| formula | system | method | remark | E$_B$(O 1s) (adsorbate-free surface E$_{vac}$ = 0, calibrated to one experimental line) [eV] | O 1s chemical shift referenced to the substrate's own O 1s line [eV] |
|---|---|---|---|---|---|
| OH-terminated α-cristobalite SiO$_2$(101) bearing 4.9 single Si–OH groups per square nanometer | surface O atom (bonded to Si, and to Hf of the adsorbate; 0.3 Å below the adsorbate-free surface's top heavy atom) beside the adsorbed product of the step O-HfCl3* + O → O-HfOCl2* + Cl (earlier: HfCl4 binds at O-H and loses Cl as HCl), adsorption density 0.61 nm⁻² | PBEsol ΔSCF on r2SCAN+rVV10 geometries | its lab check passed, but had no case like this; the product may have lower forms | 537.41 | -0.53 |